Simulation summary

Compound, Symmetry, Case, Theory, Remark, Result
HfSnPtSe6, R3, "nanosheet, 2-layer-thick film", HISS, -, electron affinity χ 4.70 eV
Si3Ge2Sn(010) surface, Cm, H-terminated 8.0 Å slab, BLYP, doubtful: it includes the strain energy of another functional's geometry, γ (relative to bulk and molecular H2) 0.116 J m-2
SrInGeH, P3m1, "neutral vacancy on the Sr sublattice, supercell of 36 atoms", HISS, -, theoretical largest energy gap near the Fermi level 0.870 eV; largest single-site spin moment (m_max) 0.231 Bohr magnetons
NiCuAl, I4mm, "(110) surface, 6.2 Å film", r2SCAN meta-GGA, -, E_vac − EF 4.83 eV
ScGeTe(100) surface, P4/nmm, 5.7 Å thick film, r2SCAN+SOC, -, E_vac − EF 4.32 eV
CaZnAl, C2/m, "neutral O in an interstitial position, supercell of 36 atoms", GGA-PBEsol, -, "near-Fermi-level density of states (DOS, window half-width ≈ 0.4 eV) 0.468 states/eV per atom"
Ti5NbAl6, Immm, -, r2SCAN meta-GGA, -, cell parameter a 3.968 Å; b-axis length 8.173 Å; lattice parameter c 11.94 Å; mass per unit volume 4.237 g/cm³; nearest-neighbor distance averaged over all atoms 2.807 Å; minimum distance between any two atoms 2.798 Å
Zr3CoSi2, Pnma, "(100) surface, 10.5 Å film", GAM, -, "near-Fermi-level density of states (DOS, window half-width ≈ 0.2 eV) 0.713 states/eV per atom"
rhombohedral perovskite BiAlO3, -, "Zr incorporated on the Al sublattice, substituted fraction x = 1/8", r2SCAN meta-GGA, -, cell parameter a 5.450 Å; lattice parameter c 13.61 Å; ⟨d⟩ from the doped site to its 6 NNs 2.066 Å; change in average atomic volume 4.813 %
PdNi5PtGe4, P3m1, "Al incorporated on the Ge sublattice (8-fold site), substituted fraction x = 1/12", r2SCAN meta-GGA, -, cell parameter a 3.928 Å; lattice parameter c 11.12 Å; ⟨d⟩ from the doped site to its 8 NNs 2.550 Å; change in average atomic volume -0.210 %
SrNi4O8, R-3m, -, mTASK, -, "near-Fermi-level density of states (DOS, window half-width ≈ 0.4 eV) 0.282 states/eV per atom; spin polarization around the Fermi energy -7.26 %; largest single-site spin moment (m_max) 1.757 Bohr magnetons"
MoI3, Pmmn, "Te incorporated on the I sublattice (site 2 of 4), substituted fraction x = 1/24", HSE06 hybrid DFT, -, theoretical largest energy gap near the Fermi level 1.211 eV; theoretical electronic gap between occupied and empty levels 1.211 eV; total spin magnetic moment of the cell 1 Bohr magnetons
trirutile Ta2VO6, -, "F incorporated on the O sublattice (site 2 of 2), substituted fraction x = 1/24", GGA-PBEsol, "not the ground state; doubtful: the moment doesn't fit the electron count, so bands are partly filled on this k-mesh", total spin magnetic moment of the cell 11.4 Bohr magnetons; largest single-site spin moment (m_max) 1.963 Bohr magnetons
Sr2Zn2P3, P-1, "Pb incorporated on the P sublattice (4-fold site), substituted fraction x = 1/12", mBEEF, doubtful: it includes the strain energy of another functional's geometry, substitution energy E_sub 2.35 eV
W7Ag(010) surface, Cmmm, 6.6 Å thick film, r2SCAN meta-GGA, -, E_vac − EF 4.84 eV
LaIr2Ga2, P4/nmm, "neutral Ir antisite on the La site, supercell of 30 atoms", optPBE-vdW, -, "near-Fermi-level density of states (DOS, window half-width ≈ 0.4 eV) 0.541 states/eV per atom"